[LDA] Ba2IrO4 (space group I4/mmm, no. 139), -0.5% equibiaxial strain in (110): near-Fermi-level density of states (DOS, window half-width ≈ 0.2 eV) = 0.534 states/eV per atom
[WC] Y2AgSi (space group Fm-3m, no. 225): near-Fermi-level density of states (DOS, window half-width ≈ 0.2 eV) = 0.813 states/eV per atom, Fermi velocity averaged over the Fermi surface = 2.711 10⁵ m/s
[WC] AgGa2Ge (space group P4/mmm, no. 123): near-Fermi-level density of states (DOS, window half-width ≈ 0.2 eV) = 0.354 states/eV per atom
[HSE06] Ti5Pd (space group Cmmm, no. 65): near-Fermi-level density of states (DOS, window half-width ≈ 0.2 eV) = 0.811 states/eV per atom
[PBEsol] Ta3CrMo2 (space group P4/mmm, no. 123): near-Fermi-level density of states (DOS, window half-width ≈ 0.2 eV) = 0.770 states/eV per atom, shear modulus (VRH average) = 76.20 GPa, E_VRH = 206.9 GPa, C11 = 394.5 GPa, C12 = 166.2 GPa, C13 = 164.2 GPa
[r²SCAN] CuSiP2 (space group P-4m2, no. 115): near-Fermi-level density of states (DOS, window half-width ≈ 0.2 eV) = 0.335 states/eV per atom, Fermi velocity averaged over the Fermi surface = 4.976 10⁵ m/s, ħω_p (directional average) = 3.793 eV, Drude plasma frequency for light polarized in the basal plane = 4.254 eV, c-axis unscreened plasma energy = 2.640 eV, ρ × λ (directional average) = 19.27 10⁻¹⁶ Ω m²
[HSE06] MgYPt2 (space group Fm-3m, no. 225): near-Fermi-level density of states (DOS, window half-width ≈ 0.2 eV) = 0.348 states/eV per atom, Fermi velocity averaged over the Fermi surface = 9.796 10⁵ m/s
[HSE06] RuCuZn2 (space group Fm-3m, no. 225): near-Fermi-level density of states (DOS, window half-width ≈ 0.2 eV) = 0.207 states/eV per atom, Fermi velocity averaged over the Fermi surface = 8.420 10⁵ m/s, shear modulus (VRH average) = 62.56 GPa, E_VRH = 165.7 GPa, C11 = 197.7 GPa, C12 = 136.9 GPa